First-principles data

[DFT (r2SCAN)] Ta2RuAl3 in P63/mmc, neutral Ta-on-Ru antisite, 36-atom cell: avg. 1NN radial relaxation around the defect (+ outward, − inward) = 0.099 Å, maximum host-atom displacement Δr_max = 0.107 Å